Simulation summary

Within r2SCAN, Hf6CoZn2 (P-62m) is found to have a mean Bader charge on hafnium atoms of 0.82 e, a mean Bader charge on cobalt atoms of -2.12 e and a mean Bader charge on zinc atoms of -1.39 e.
Within r2SCAN, cubic Li2MgPb (Fm-3m, No. 225) is found to have a mean Bader charge on lithium atoms of 0.85 e, a mean Bader charge on magnesium atoms of 1.05 e and a mean Bader charge on lead atoms of -2.74 e.
Within r2SCAN, trigonal BaMn2FeH8 (P-3, No. 147) is found to have a mean Bader charge on barium atoms of 1.47 e, a mean Bader charge on manganese atoms of 1.15 e, a mean Bader charge on iron atoms of 0.32 e and a mean Bader charge on hydrogen atoms of -0.51 e.
orthorhombic CsK2AgS2 (Pnnm, No. 58) was studied in r²SCAN+rVV10, where its mean Bader charge on cesium atoms equals 0.76 e, its mean Bader charge on potassium atoms equals 0.80 e, its mean Bader charge on silver atoms equals 0.08 e and its mean Bader charge on sulfur atoms equals -1.22 e.